* gas-phase dissociation Si(CH2tBu)Cl3⁻ → SiCl3 + CH2tBu⁻: ωB97M-V//ωB97X-D3(BJ) (remark: not checked against measurements) dissociation energy D_0 4.10 eV
* gas-phase fragmentation of BOF2⁺ to O⁺ and neutral BF2: ωB97M-V//ωB97X-D3(BJ) (remark: not checked against measurements; unsure, as CCSD(T) disagrees) dissociation energy D_0 6.44 eV
* TiF2(OH)2⁻(g) → TiF2(OH)(g) + OH⁻(g): ωB97M-V//ωB97X-D3(BJ) (remark: not checked against measurements) dissociation energy D_0 3.73 eV
* gas-phase dissociation TiCpF⁻ → TiF⁻ + Cp: ωB97M-V//ωB97X-D3(BJ) (remark: not checked against measurements; a ground state's spin is unsure) dissociation energy D_0 3.71 eV
* the gas-phase dissociation Ge(OH)(acac)⁺ → Ge(OH) + acac⁺ (rearranged), acac: acetylacetonato: ωB97M-V//ωB97X-D3(BJ) (remark: not checked against measurements) dissociation energy D_0 4.29 eV
* Fe + Cl⁺ dissociation channel of gas-phase FeCl⁺: ωB97M-V//ωB97X-D3(BJ) (remark: not checked against measurements) dissociation energy D_0 8.50 eV
* the gas-phase dissociation Fe(O2CH)2⁻ (rearranged) → Fe(O2CH) + O2CH⁻: ωB97M-V//ωB97X-D3(BJ) (remark: not checked against measurements; a ground state's spin is unsure) dissociation energy D_0 2.86 eV
* gas-phase fragmentation reaction [IrCl(NH2)]⁺ → [NH2]⁺ + IrCl: ωB97M-V//ωB97X-D3(BJ) (remark: not checked against measurements) dissociation energy D_0 5.67 eV
* gas-phase bond cleavage in CrO2H2⁻ yielding CrO2H + H⁻: ωB97M-V//ωB97X-D3(BJ) (remark: not checked against measurements; unsure, as CCSD(T) disagrees; the double hybrid and the other functionals disagree) dissociation energy D_0 4.73 eV
* gas-phase bond cleavage in SeCl2⁻ yielding SeCl + Cl⁻: ωB97M-V//ωB97X-D3(BJ) (remark: not checked against measurements) dissociation energy D_0 1.27 eV
* gas-phase dissociation Ru(dmpd)2⁻ (rearranged) → Ru(dmpd)⁻ + dmpd, dmpd: 2,4-dimethylpentadienyl: ωB97M-V//ωB97X-D3(BJ) (remark: not checked against measurements; the ion is at best metastable) dissociation energy D_0 4.00 eV
* C + F⁺ dissociation channel of gas-phase CF⁺: ωB97M-V//ωB97X-D3(BJ) (remark: not checked against measurements) dissociation energy D_0 14.07 eV